First-principles data

At the PBEsol+DMFT level, tetragonal Pd₁₂MnSb₃ (P4/mmm) shows a largest long-lived d-shell local moment in the paramagnetic state of 4.160 μ_B and a largest instantaneous d-shell magnetic moment of 4.230 μ_B.

At the PBEsol+DMFT level, the (1 0 0) facet of tetragonal Pt₂CoCr (I4/mmm) (thickness t = 5.6 Å) (remark: not the ground state) shows a largest long-lived d-shell local moment in the paramagnetic state of 4.395 μ_B and a largest instantaneous d-shell magnetic moment of 4.474 μ_B.

According to PBEsol+DMFT, the (11-20) facet of rhombohedral Pt₂CoRh (R-3m) (thickness t = 4.0 Å) has a largest long-lived d-shell local moment in the paramagnetic state of 1.652 μ_B, a largest instantaneous d-shell magnetic moment of 1.943 μ_B and a quasiparticle mass renormalization of 2.272.

According to PBEsol+DMFT, cubic GaRh (P2₁3) has a largest long-lived d-shell local moment in the paramagnetic state of 0.054 μ_B, a largest instantaneous d-shell magnetic moment of 1.179 μ_B and a quasiparticle mass renormalization of 1.105.

At the PBEsol+DMFT level, trigonal RhKTe₂ (P-3m1) shows a largest long-lived d-shell local moment in the paramagnetic state of 0.037 μ_B and a largest instantaneous d-shell magnetic moment of 1.132 μ_B.

According to PBEsol+DMFT, Ge substituting for O (1-fold site) in alpha-V2O5 (Pmmn) (1 in 20) has a largest long-lived d-shell local moment in the paramagnetic state of 0.736 μ_B and a largest instantaneous d-shell magnetic moment of 1.622 μ_B.

At the PBEsol+DMFT level, orthorhombic VBaS₃ shows a largest long-lived d-shell local moment in the paramagnetic state of 0.716 μ_B, a largest instantaneous d-shell magnetic moment of 1.842 μ_B and a quasiparticle mass renormalization of 1.687.

According to PBEsol+DMFT, a Sr substitutional on Ba in orthorhombic In₃Pd₄MgBa₂ (C222) (substituted fraction x = 1/6) has a largest long-lived d-shell local moment in the paramagnetic state of 0.015 μ_B and a largest instantaneous d-shell magnetic moment of 0.596 μ_B.